## Bi3O3S (R-3), neutral V_Bi, μ_Bi at the Bi-rich limit
r²SCAN results
formation energy E_f: -0.65 eV